r2SCAN meta-GGA predicts that trigonal BiInTeO₆ in #163 has a 11 component of the elastic stiffness tensor in Voigt notation of 259 GPa, a 12 component of the elastic stiffness tensor in Voigt notation of 130 GPa, a 13 component of the elastic stiffness tensor in Voigt notation of 95.6 GPa, a 33 component of the elastic stiffness tensor in Voigt notation of 150 GPa, a 44 component of the elastic stiffness tensor in Voigt notation of 72.3 GPa and a 15 component of the elastic stiffness tensor in Voigt notation of 18.2 GPa.
r2SCAN meta-GGA gives Ta2Pd4Pt in C2/m a 11 component of the elastic stiffness tensor in Voigt notation of 348 GPa, a 12 component of the elastic stiffness tensor in Voigt notation of 197 GPa, a 13 component of the elastic stiffness tensor in Voigt notation of 156 GPa, a 22 component of the elastic stiffness tensor in Voigt notation of 318 GPa, a 23 component of the elastic stiffness tensor in Voigt notation of 227 GPa and a 33 component of the elastic stiffness tensor in Voigt notation of 305 GPa.